Calculated properties

Compound	Case	Theory	Remark	Result
bare TiN(100)	reaction [C6H6N]* + Mo(CO)6 → [C6H6N]Mo(CO)5* + CO at a full inhibitor layer of aniline (bound by aniline → C6H6N* + ½ H2; 4.5 per nm²), less one molecule per cell,, 1.78 nm² cell	r2SCAN+rVV10	not checked against measurements	transition-state level, with the zero of energy at the separated reactants 0.80 eV; final-state energy with products adsorbed, relative to reactants at infinite separation 0.38 eV; ΔE_rxn (separated reactants → separated products) 0.50 eV
amorphous Al2O3 with 7.2 OH per nm²	reaction C10H23Si* + H2 → C10H24Si + H* at a full inhibitor layer of (dimethylamino)dimethyl(octyl)silane (bound by SiMe2(nOct)(NMe2) + H* → SiC10H23* + C2H7N; 2.7 per nm²), 1.11 nm² cell	ωB97M-V//r2SCAN+rVV10	r2SCAN+rVV10 missed its lab check on layers' densities and losses; a lower path may exist; crowded by its periodic images; one patch of a glass that a learned potential made; the slab has a lower form	transition-state level, with the zero of energy at the separated reactants 2.36 eV